Relaxed structures from a DFT study of SiMe3(NHSiMe3) adsorbed on α-cristobalite SiO2(101) with 4.9 F per nm²

They can include metastable forms and reference structures, such as a clean host or a free molecule. Learned potentials proposed many of the starting structures, and made any amorphous part.

A slab (C6F8H27NO56Si34), relaxed in r2SCAN+rVV10 with the first 40 atoms held:
132
Lattice="12.8567 0 0 -2.0524 12.6918 0 0 0 32" pbc="T T F"
H 7.08 2.814 5
H 3.353 5.987 5
H -0.375 9.16 5
H 8.755 12.333 5
H 1.73 0.184 5.474
H 10.859 3.357 5.474
H 7.132 6.53 5.474
H 3.405 9.703 5.474
O 5.86 1.102 6.332
O 2.133 4.275 6.332
O 11.262 7.448 6.332
O 7.535 10.621 6.332
Si 6.589 2.542 6.355
Si 2.862 5.715 6.355
Si -0.866 8.888 6.355
Si 8.264 12.061 6.355
Si 2.254 0.294 6.843
O 9.267 0.518 6.773
Si 11.383 3.467 6.843
O 5.539 3.691 6.773
Si 7.656 6.64 6.843
O 1.812 6.864 6.773
Si 3.929 9.813 6.843
O 10.941 10.037 6.773
O 0 2.816 6.898
O 9.129 5.989 6.898
O 5.402 9.162 6.898
O 1.675 12.335 6.898
Si 5.232 0.017 7.345
O 2.383 1.84 7.29
Si 1.505 3.19 7.345
O 11.512 5.013 7.29
Si 10.634 6.363 7.345
O 7.785 8.186 7.29
Si 6.907 9.536 7.345
O 4.058 11.358 7.29
O 7.806 2.577 7.414
O 4.078 5.75 7.414
O 0.351 8.923 7.414
O 9.48 12.096 7.414
Si 9.104 1.718 7.848
Si 5.376 4.892 7.845
Si 1.649 8.064 7.845
Si 10.778 11.238 7.845
O 10.408 2.673 7.866
O 6.68 5.846 7.866
O 2.953 9.019 7.866
O -0.773 12.191 7.865
O 5.258 0.646 8.833
O 1.538 3.821 8.833
O 10.659 6.994 8.834
O 6.946 10.161 8.834
O 8.907 1.129 9.337
O 5.168 4.301 9.33
O 1.445 7.469 9.329
O 10.573 10.648 9.33
Si 4.705 0.359 10.32
O 0.247 2.076 10.274
Si 0.975 3.519 10.315
O 9.371 5.25 10.285
Si 10.1 6.694 10.317
O 5.635 8.438 10.298
Si 6.38 9.872 10.315
O 1.922 11.609 10.312
O 3.656 1.508 10.741
O -0.08 4.665 10.736
O 9.043 7.834 10.747
O 5.33 11.028 10.713
Si 9.504 1.27 10.835
Si 5.772 4.447 10.824
Si 2.047 7.61 10.823
Si -1.677 10.783 10.823
O 10.981 0.628 10.911
O 7.243 3.789 10.886
O 3.52 6.956 10.894
O -0.202 10.134 10.884
Si 12.498 0.991 11.303
O 9.627 2.819 11.272
Si 8.75 4.165 11.303
O 5.918 5.998 11.251
Si 5.029 7.335 11.304
O 2.188 9.161 11.253
Si 1.305 10.503 11.307
O -1.542 12.332 11.262
O 5.923 0.401 11.377
O 2.178 3.553 11.389
O 11.312 6.724 11.382
O 7.587 9.901 11.386
O 8.526 0.465 11.829
Si 3.491 2.717 11.8
O 4.783 3.671 11.826
Si -0.239 5.876 11.793
O 1.062 6.821 11.823
Si 8.893 9.052 11.799
O 10.207 9.976 11.816
Si 5.165 12.227 11.782
F 12.584 1.622 12.741
F 8.793 4.789 12.746
F 5.072 7.925 12.761
F 1.343 11.081 12.769
F 3.296 2.132 13.24
F -0.443 5.297 13.233
F 8.688 8.478 13.243
F 4.921 11.602 13.199
H 7.184 2.278 13.367
H 8.319 11.715 13.393
H 10.233 2.362 13.96
H 11.409 0.113 14.317
C 6.978 2.566 14.402
H 6.851 3.651 14.427
C 8.829 11.851 14.351
H 9.576 11.059 14.459
H 6.019 2.119 14.68
H 6.269 9.9 14.884
C 10.003 2.667 14.983
H 10.018 3.759 15.014
H 5.434 12.545 15.33
N 8.382 0.279 15.524
Si 8.349 2.008 15.553
H 10.82 2.314 15.618
C 6.797 10.12 15.815
Si 7.591 11.809 15.761
H 7.548 9.339 15.954
H 6.078 10.042 16.634
H 11.009 0.467 17.346
C 7.999 2.674 17.265
H 7.973 3.767 17.276
C 8.514 12.159 17.349
H 9.328 11.446 17.5
H 7.038 2.313 17.639
H 8.768 2.352 17.971
H 7.847 12.097 18.211

A slab (C6F8H27NO56Si34), relaxed in r2SCAN+rVV10 with the first 40 atoms held:
132
Lattice="12.8567 0 0 -2.0524 12.6918 0 0 0 32" pbc="T T F"
H 7.08 2.814 5
H 3.353 5.987 5
H -0.375 9.16 5
H 8.755 12.333 5
H 1.73 0.184 5.474
H 10.859 3.357 5.474
H 7.132 6.53 5.474
H 3.405 9.703 5.474
O 5.86 1.102 6.332
O 2.133 4.275 6.332
O 11.262 7.448 6.332
O 7.535 10.621 6.332
Si 6.589 2.542 6.355
Si 2.862 5.715 6.355
Si -0.866 8.888 6.355
Si 8.264 12.061 6.355
Si 2.254 0.294 6.843
O 9.267 0.518 6.773
Si 11.383 3.467 6.843
O 5.539 3.691 6.773
Si 7.656 6.64 6.843
O 1.812 6.864 6.773
Si 3.929 9.813 6.843
O 10.941 10.037 6.773
O 0 2.816 6.898
O 9.129 5.989 6.898
O 5.402 9.162 6.898
O 1.675 12.335 6.898
Si 5.232 0.017 7.345
O 2.383 1.84 7.29
Si 1.505 3.19 7.345
O 11.512 5.013 7.29
Si 10.634 6.363 7.345
O 7.785 8.186 7.29
Si 6.907 9.536 7.345
O 4.058 11.358 7.29
O 7.806 2.577 7.414
O 4.078 5.75 7.414
O 0.351 8.923 7.414
O 9.48 12.096 7.414
Si 9.104 1.718 7.847
Si 5.377 4.892 7.845
Si 1.649 8.065 7.845
Si 10.778 11.237 7.845
O 10.408 2.673 7.866
O 6.68 5.847 7.865
O 2.953 9.019 7.866
O -0.774 12.191 7.865
O 5.257 0.643 8.836
O 1.536 3.816 8.835
O 10.659 6.996 8.833
O 6.948 10.16 8.833
O 8.904 1.13 9.336
O 5.176 4.301 9.331
O 1.443 7.472 9.329
O 10.573 10.643 9.329
Si 4.688 0.371 10.32
O 0.206 2.103 10.286
Si 0.956 3.534 10.315
O 9.335 5.282 10.284
Si 10.085 6.715 10.315
O 5.607 8.466 10.307
Si 6.369 9.892 10.312
O 1.887 11.63 10.313
O 3.651 1.535 10.727
O -0.085 4.698 10.717
O 9.043 7.874 10.73
O 5.331 11.068 10.685
Si 9.49 1.289 10.835
Si 5.763 4.465 10.829
Si 2.036 7.625 10.826
Si -1.689 10.796 10.826
O 10.96 0.631 10.931
O 7.23 3.801 10.923
O 3.506 6.966 10.909
O -0.219 10.138 10.908
O 9.628 2.844 11.249
O 5.913 6.021 11.236
O 2.181 9.179 11.242
O -1.547 12.351 11.238
Si 12.48 1 11.308
Si 8.744 4.185 11.308
Si 5.016 7.352 11.309
Si 1.292 10.516 11.312
O 5.894 0.399 11.393
O 2.149 3.556 11.4
O 11.289 6.735 11.388
O 7.566 9.92 11.394
O 8.497 0.509 11.834
Si 3.476 2.734 11.797
O 4.752 3.708 11.824
Si -0.253 5.896 11.788
O 1.041 6.851 11.826
Si 8.879 9.077 11.798
O 10.18 10.019 11.828
Si 5.155 12.244 11.776
F 12.576 1.595 12.76
F 8.828 4.8 12.753
F 5.066 7.929 12.77
F 1.345 11.091 12.775
F 3.297 2.137 13.234
F -0.447 5.297 13.223
F 8.677 8.481 13.233
F 4.938 11.583 13.183
H 8.358 12.1 13.401
H 6.568 2.135 13.46
H 10.068 2.48 13.922
H 7.605 3.282 14.319
C 6.727 2.64 14.417
C 8.72 11.999 14.427
H 9.81 12.085 14.418
H 5.861 3.285 14.593
H 8.476 10.989 14.767
C 10.38 2.325 14.957
H 11.452 2.528 15.012
H 3.167 12.496 15.02
H 5.951 12.099 15.262
N 8.283 0.346 15.512
Si 9.994 0.594 15.549
H 9.875 3.08 15.565
Si 6.946 1.405 15.812
C 5.402 0.364 15.941
H 4.525 0.99 16.119
H 3.418 12.337 16.761
C 10.697 0.389 17.27
H 11.78 0.537 17.282
H 8.143 2.96 17.347
C 7.227 2.366 17.391
H 6.402 3.056 17.583
H 8.438 12.083 17.663
H 10.255 1.112 17.96
H 7.31 1.694 18.249

A slab (C6F8H27NO56Si34), relaxed in r2SCAN+rVV10 with the first 40 atoms held:
132
Lattice="12.8567 0 0 -2.0524 12.6918 0 0 0 32" pbc="T T F"
H 7.08 2.814 5
H 3.353 5.987 5
H -0.375 9.16 5
H 8.755 12.333 5
H 1.73 0.184 5.474
H 10.859 3.357 5.474
H 7.132 6.53 5.474
H 3.405 9.703 5.474
O 5.86 1.102 6.332
O 2.133 4.275 6.332
O 11.262 7.448 6.332
O 7.535 10.621 6.332
Si 6.589 2.542 6.355
Si 2.862 5.715 6.355
Si -0.866 8.888 6.355
Si 8.264 12.061 6.355
Si 2.254 0.294 6.843
O 9.267 0.518 6.773
Si 11.383 3.467 6.843
O 5.539 3.691 6.773
Si 7.656 6.64 6.843
O 1.812 6.864 6.773
Si 3.929 9.813 6.843
O 10.941 10.037 6.773
O 0 2.816 6.898
O 9.129 5.989 6.898
O 5.402 9.162 6.898
O 1.675 12.335 6.898
Si 5.232 0.017 7.345
O 2.383 1.84 7.29
Si 1.505 3.19 7.345
O 11.512 5.013 7.29
Si 10.634 6.363 7.345
O 7.785 8.186 7.29
Si 6.907 9.536 7.345
O 4.058 11.358 7.29
O 7.806 2.577 7.414
O 4.078 5.75 7.414
O 0.351 8.923 7.414
O 9.48 12.096 7.414
Si 9.104 1.718 7.846
Si 5.376 4.892 7.844
Si 1.649 8.064 7.845
Si 10.778 11.238 7.845
O 10.408 2.673 7.866
O 6.68 5.846 7.865
O 2.953 9.019 7.865
O -0.774 12.192 7.865
O 5.263 0.646 8.834
O 1.536 3.818 8.834
O 10.668 6.995 8.831
O 6.94 10.162 8.834
O 8.901 1.129 9.334
O 5.171 4.299 9.328
O 1.447 7.47 9.329
O 10.574 10.649 9.332
Si 4.71 0.367 10.323
O 0.24 2.087 10.292
Si 0.974 3.528 10.318
O 9.365 5.266 10.284
Si 10.103 6.705 10.314
O 5.629 8.456 10.315
Si 6.384 9.885 10.322
O 1.923 11.62 10.316
O 3.664 1.522 10.738
O -0.076 4.681 10.732
O 9.048 7.852 10.726
O 5.347 11.05 10.731
Si 9.508 1.282 10.825
Si 5.774 4.454 10.82
Si 2.05 7.616 10.823
Si -1.674 10.787 10.824
O 10.977 0.624 10.901
O 7.245 3.791 10.887
O 3.521 6.958 10.895
O -0.198 10.14 10.881
O 5.926 6.007 11.235
O 2.194 9.169 11.245
Si 12.49 0.992 11.307
O 9.641 2.832 11.254
Si 8.753 4.172 11.296
Si 5.029 7.339 11.309
Si 1.309 10.509 11.307
O -1.543 12.337 11.26
O 5.924 0.406 11.386
O 2.179 3.562 11.389
O 11.309 6.733 11.383
O 7.597 9.912 11.386
O 8.527 0.503 11.841
Si 3.494 2.728 11.8
O 4.781 3.689 11.826
Si -0.238 5.889 11.792
O 1.061 6.836 11.825
Si 8.9 9.056 11.795
O 10.214 9.98 11.82
Si 5.172 12.248 11.799
F 8.797 4.773 12.748
F 12.548 1.603 12.755
F 5.07 7.909 12.773
F 1.345 11.081 12.771
F 3.293 2.141 13.237
F -0.441 5.304 13.231
F 8.693 8.454 13.226
F 4.965 11.647 13.23
H 7.07 2.733 13.483
H 8.281 11.491 13.522
H 8.996 0.968 14.074
H 9.684 12.363 14.161
H 5.95 1.682 14.352
C 8.884 11.666 14.419
C 6.62 2.539 14.461
H 6.01 3.409 14.715
H 9.343 10.717 14.703
N 8.971 0.971 15.084
H 9.388 4.149 15.242
H 6.049 10.617 15.616
Si 7.941 2.193 15.746
Si 7.807 12.355 15.789
C 8.885 3.76 16.13
C 6.687 10.997 16.418
H 8.229 4.545 16.515
H 11.627 1.042 16.846
H 7.267 10.159 16.813
H 9.652 3.568 16.884
H 6.511 0.705 17.132
C 10.919 0.287 17.196
H 6.035 11.353 17.219
C 7.148 1.571 17.32
H 9.438 12.166 17.652
H 6.529 2.353 17.767
H 10.315 0.74 17.986
H 7.892 1.285 18.068

A slab (C6F8H27NO56Si34), relaxed in r2SCAN+rVV10 with the first 40 atoms held:
132
Lattice="12.8567 0 0 -2.0524 12.6918 0 0 0 32" pbc="T T F"
H 7.08 2.814 5
H 3.353 5.987 5
H -0.375 9.16 5
H 8.755 12.333 5
H 1.73 0.184 5.474
H 10.859 3.357 5.474
H 7.132 6.53 5.474
H 3.405 9.703 5.474
O 5.86 1.102 6.332
O 2.133 4.275 6.332
O 11.262 7.448 6.332
O 7.535 10.621 6.332
Si 6.589 2.542 6.355
Si 2.862 5.715 6.355
Si -0.866 8.888 6.355
Si 8.264 12.061 6.355
Si 2.254 0.294 6.843
O 9.267 0.518 6.773
Si 11.383 3.467 6.843
O 5.539 3.691 6.773
Si 7.656 6.64 6.843
O 1.812 6.864 6.773
Si 3.929 9.813 6.843
O 10.941 10.037 6.773
O 0 2.816 6.898
O 9.129 5.989 6.898
O 5.402 9.162 6.898
O 1.675 12.335 6.898
Si 5.232 0.017 7.345
O 2.383 1.84 7.29
Si 1.505 3.19 7.345
O 11.512 5.013 7.29
Si 10.634 6.363 7.345
O 7.785 8.186 7.29
Si 6.907 9.536 7.345
O 4.058 11.358 7.29
O 7.806 2.577 7.414
O 4.078 5.75 7.414
O 0.351 8.923 7.414
O 9.48 12.096 7.414
Si 9.104 1.718 7.848
Si 5.376 4.892 7.845
Si 1.649 8.064 7.845
Si 10.778 11.238 7.845
O 10.408 2.673 7.866
O 6.68 5.846 7.866
O 2.953 9.019 7.866
O -0.773 12.191 7.865
O 5.257 0.646 8.833
O 1.537 3.819 8.834
O 10.659 6.995 8.833
O 6.946 10.16 8.834
O 8.905 1.13 9.337
O 5.167 4.302 9.33
O 1.445 7.47 9.33
O 10.573 10.649 9.331
Si 4.699 0.365 10.32
O 0.235 2.085 10.281
Si 0.97 3.525 10.315
O 9.362 5.26 10.285
Si 10.096 6.701 10.317
O 5.626 8.446 10.301
Si 6.376 9.878 10.315
O 1.911 11.617 10.312
O 3.653 1.518 10.735
O -0.081 4.677 10.73
O 9.043 7.846 10.742
O 5.329 11.04 10.706
Si 9.499 1.275 10.836
Si 5.768 4.452 10.824
Si 2.043 7.616 10.825
Si -1.682 10.79 10.826
O 10.973 0.629 10.916
O 7.239 3.792 10.889
O 3.515 6.96 10.901
O -0.208 10.138 10.893
O 5.916 6.004 11.246
O 2.185 9.168 11.249
Si 12.489 0.996 11.308
O 9.626 2.827 11.267
Si 8.746 4.171 11.303
Si 5.025 7.34 11.306
Si 1.301 10.509 11.309
O -1.546 12.34 11.26
O 5.914 0.404 11.38
O 2.17 3.557 11.393
O 11.305 6.73 11.384
O 7.579 9.906 11.389
O 8.515 0.479 11.832
Si 3.487 2.723 11.799
O 4.775 3.682 11.826
Si -0.243 5.884 11.791
O 1.055 6.833 11.825
Si 8.888 9.06 11.8
O 10.197 9.99 11.82
Si 5.16 12.234 11.78
F 12.573 1.62 12.749
F 8.792 4.793 12.746
F 5.073 7.926 12.765
F 1.343 11.085 12.771
F 3.294 2.134 13.237
F -0.445 5.299 13.23
F 8.684 8.48 13.241
F 4.919 11.599 13.194
H 7.135 2.326 13.354
H 8.24 11.701 13.415
H 10.19 2.384 13.964
H 11.335 0.111 14.32
C 6.932 2.626 14.386
H 6.821 3.713 14.403
C 8.746 11.853 14.373
H 9.486 11.058 14.501
H 5.966 2.195 14.666
H 6.175 9.93 14.934
C 9.956 2.695 14.984
H 9.98 3.787 15.011
H 5.355 12.6 15.322
N 8.306 0.327 15.52
Si 8.291 2.056 15.546
H 10.765 2.338 15.627
Si 7.503 11.849 15.779
C 6.698 10.167 15.863
H 7.444 9.386 16.024
H 5.974 10.11 16.679
H 10.915 0.53 17.35
C 7.938 2.731 17.254
H 7.926 3.824 17.261
C 8.421 12.222 17.365
H 9.235 11.511 17.529
H 6.969 2.384 17.622
H 8.697 2.401 17.967
H 7.75 12.171 18.225
